Calculations on initially bare diamond(100), with symmetric dimers (2×1), after adsorbing 1.0 HF per nm² (1.01 nm² cell) with r2SCAN+rVV10 (remark: from a provisional projection; r2SCAN+rVV10's magnetism here may be an artefact) yield a mean H-C ICOHP (added H bonded to 1 C) of -8.30 eV and a mean H-C bond order ICOBI (added H bonded to 1 C) of 0.90.

Calculations on the reaction Si-O + H2S → Si-SH + H-O of one molecule with one Si-O bond in amorphous Si2N2O (at one 1.63 Å bond picked for a low transition state, with the attacked Si bonded to 3 O and 1 N, and the leaving O to 2 Si at an angle of 122° to the bond) with r2SCAN+rVV10 (remark: barely checked against measurements; a learned potential made the glass; probably about 0.2 eV too low, to judge by coupled cluster on molecules; the attacked bond doesn't fully break) yield a transition-state energy (relative to the free gas and the empty glass) of 1.17 eV and an activation barrier (from the molecule's lowest state beside the bond) of 1.14 eV.